First-principles data

- HfZrWN3 (P3m1): PBEsol density 12.50 g/cm³, mean distance to the nearest neighbour 2.204 Å, lattice constant a 3.148 Å, lattice constant c 7.668 Å, mean distance from the W site to its 6 nearest neighbours 2.178 Å
- Pb₄SnS₃Te₂ (No. 107): LDA volume 27.9 Å³/atom
- WMoO₄ (No. 187), +0.5% uniaxial strain along [1-100]: PET-MAD-S 1.6+D3(BJ) (machine-learned potential) (remark: without LO-TO splitting) highest zone-center phonon 779 cm-1
- PtNi3GeSi3 (Pm), +1.6% biaxial strain in the (001) plane, other dimensions held: r2SCAN density of states within about 0.2 eV of the Fermi level 0.306 states/eV per atom